Crystal  Space group  System  Theory  Remark  Result
ordered Sn0.5Ge0.5Se  R-3m  uniaxial strain ε = +1% along [11-20]  PET-OMat-S (machine-learned potential)  -  energy relative to the unstrained cell 0.390 meV/atom; uniaxial stress, positive in tension 0.490 GPa
YLuAl2O6  P-3m1  uniaxial strain ε = +1% along [1-100]  PET-MAD-S 1.6 (machine-learned potential)  -  energy relative to the unstrained cell 0.681 meV/atom; uniaxial stress, positive in tension 1.877 GPa
rhombohedral Bi2Te3  R-3m  +2.4% uniaxial strain along [0001]  LDA  -  energy relative to the unstrained cell 1.969 meV/atom; uniaxial stress, positive in tension 0.764 GPa
krypton  Fm-3m  under biaxial strain of +3% in the (111) plane, other dimensions fixed  r2SCAN+D3(BJ)  -  energy relative to the unstrained cell 1.763 meV/atom; mean in-plane stress, positive in tension 0.181 GPa
C10H10F6ClN2P  C2/m  +4.5% [100]/[010] shear strain  r2SCAN+D3(BJ)  -  energy relative to the unstrained cell 0.093 meV/atom; shear stress 0.059 GPa
Ag2HgGeSe4  Pmn2_1  (001) in-plane biaxial strain of +1%  N12  -  energy relative to the unstrained cell 1.075 meV/atom; mean in-plane stress, positive in tension 0.759 GPa
Ag3AsS4  Pmn21  +4.5% shear strain between [100] and [010]  PBEsol  -  energy relative to the unstrained cell 1.839 meV/atom; shear stress 0.601 GPa
La7YO12  Pm  (001) in-plane biaxial strain of +1.6%  r²SCAN  -  energy relative to the unstrained cell 4.703 meV/atom; mean in-plane stress, positive in tension 3.165 GPa
C12H16CdN2S8  C2/m  (010) in-plane biaxial strain of -0.8%  r2SCAN+rVV10  -  energy relative to the unstrained cell 0.190 meV/atom; mean in-plane stress, positive in tension -0.265 GPa
RbVBr6  F-43m  uniaxial strain ε = +4.5% along [001]  PET-OMat-S+D3(BJ) (machine-learned potential)  -  energy relative to the unstrained cell 1.395 meV/atom; uniaxial stress, positive in tension 0.286 GPa
TaTiAl10  R-3  (11-20) in-plane biaxial strain of -1%  MACE-MPA-0 (machine-learned potential)  -  energy relative to the unstrained cell 2.329 meV/atom; mean in-plane stress, positive in tension -2.423 GPa
Fe2Ni  P-3m1  (11-20) in-plane biaxial strain of -3%  PET-OMat-S (machine-learned potential)  -  energy relative to the unstrained cell 22.45 meV/atom; mean in-plane stress, positive in tension -11.14 GPa
TlSe-type InGaSe2  I4/mcm  +2.4% biaxial strain in the (001) plane  PBEsol  -  energy relative to the unstrained cell 5.103 meV/atom; mean in-plane stress, positive in tension 1.329 GPa
NbOBrI2  C2/m  (010) in-plane biaxial strain of -1%  MACE-MPA-0+D3(BJ) (machine-learned potential)  -  energy relative to the unstrained cell 0.626 meV/atom; mean in-plane stress, positive in tension -0.359 GPa
Mg4ZnSeTe4  Cm  +1.5% biaxial strain in the (001) plane  r²SCAN  -  energy relative to the unstrained cell 2.435 meV/atom; mean in-plane stress, positive in tension 0.828 GPa
BaZrN2  R-3m  (10-10) in-plane biaxial strain of -0.8%  MACE-MPA-0 (machine-learned potential)  -  energy relative to the unstrained cell 1.873 meV/atom; mean in-plane stress, positive in tension -2.369 GPa
calcium squarate  I4_1/amd  uniaxial strain ε = +0.8% along [100]  r²SCAN  -  energy relative to the unstrained cell 0.212 meV/atom; uniaxial stress, positive in tension 0.892 GPa
C6H8O4  P1  (010) in-plane biaxial strain of +3.6%  rVV10  -  energy relative to the unstrained cell 1.916 meV/atom; mean in-plane stress, positive in tension 1.001 GPa
Sc2VAsO8  Amm2  (001) in-plane biaxial strain of +2.25%  PBEsol  doubtful: two programs disagree under PBEsol  energy relative to the unstrained cell 6.799 meV/atom
Mg3Nb6O11  P-3m1  +0.75% biaxial strain in the (10-10) plane  PBEsol  -  energy relative to the unstrained cell 1.269 meV/atom; mean in-plane stress, positive in tension 2.596 GPa
NbV2P  Cmcm  -1% biaxial strain in the (001) plane  PET-OMat-S (machine-learned potential)  -  energy relative to the unstrained cell 2.905 meV/atom; mean in-plane stress, positive in tension -3.343 GPa
MoSi4C5  R3m  (0001) in-plane biaxial strain of +0.5%  MACE-MPA-0 (machine-learned potential)  -  energy relative to the unstrained cell 0.738 meV/atom; mean in-plane stress, positive in tension 2.150 GPa
titanium dichloride  Fmm2  (010) in-plane biaxial strain of +0.5%  r2SCAN+D3(BJ)  -  energy relative to the unstrained cell 0.535 meV/atom; mean in-plane stress, positive in tension 0.884 GPa
SnGe4Se5  C2/m  +0.5% uniaxial strain along [100]  MACE-MPA-0 (machine-learned potential)  -  energy relative to the unstrained cell 0.080 meV/atom; uniaxial stress, positive in tension 0.220 GPa
Y2Ni4AlSi3  P-4m2  (001) in-plane biaxial strain of +1.6%  PBEsol  -  energy relative to the unstrained cell 4.037 meV/atom; mean in-plane stress, positive in tension 2.838 GPa
CrAu3  Pm-3m  -1% biaxial strain in the (001) plane  LDA  -  energy relative to the unstrained cell 1.102 meV/atom; mean in-plane stress, positive in tension -1.052 GPa
NaTaI6  C2/m  (010) in-plane biaxial strain of +1%  PET-MAD-S 1.6+D3(BJ) (machine-learned potential)  -  energy relative to the unstrained cell 0.767 meV/atom; mean in-plane stress, positive in tension 0.313 GPa
ordered Cs2Tl2Te2Se0.5S0.5  P-1  under biaxial strain of -2.25% in the (001) plane, other dimensions fixed  r²SCAN  -  energy relative to the unstrained cell 5.396 meV/atom; mean in-plane stress, positive in tension -0.903 GPa
15R-zinc sulfide  R3m  (0001) in-plane biaxial strain of +1.5%  Stillinger-Weber (force field)  -  energy relative to the unstrained cell 2.551 meV/atom; mean in-plane stress, positive in tension 1.376 GPa
Cs2NaZnF6  Fm-3m  -1% biaxial strain in the (111) plane  HSE06  -  energy relative to the unstrained cell 0.744 meV/atom; mean in-plane stress, positive in tension -0.736 GPa
FeCo3Pt  P2_1/m  under biaxial strain of +1.5% in the (001) plane, other dimensions fixed  EAM (force field)  -  energy relative to the unstrained cell 6.144 meV/atom; mean in-plane stress, positive in tension 5.435 GPa
Rb2Pt3S4  Fmmm  -3% biaxial strain in the (001) plane, other dimensions held  PBEsol  -  energy relative to the unstrained cell 15.74 meV/atom; mean in-plane stress, positive in tension -3.473 GPa